Computed values

orthorhombic HfO2 in Pca21, orthorhombic, La-La pair (La_Hf–La_Hf), charge -1, spin 1/2, about C1 symmetry, nucleus: Hf with 7 O at 1.99 to 2.23 Å, 2.2 Å from the atom with the most spin / r²SCAN on HSE06 geometries (remark: this charge is never the stable one; the defect's images may have set the spin's place; the electron may be partly the host's own; the isotropic part lacks core polarization) / isotropic ¹⁷⁷Hf hyperfine coupling a -22.5 MHz / axial ¹⁷⁷Hf hyperfine coupling b (A∥ = a + 2b) -0.69 MHz
ordered Hf0.5Zr0.5O2 in Pc, monoclinic, Y-La pair (Y_Hf–La_Zr), polar orthorhombic phase, Hf and Zr in alternate (001) planes, charge -1, spin 1/2, about C1 symmetry, nucleus: Hf with 7 O at 2.02 to 2.27 Å, 4.01 Å from the atom with the most spin / DD-PBE0 on HSE06 geometries (remark: this charge is never the stable one; the isotropic part lacks core polarization) / isotropic ¹⁷⁷Hf hyperfine coupling a 12.3 MHz / axial ¹⁷⁷Hf hyperfine coupling b (A∥ = a + 2b) 4.92 MHz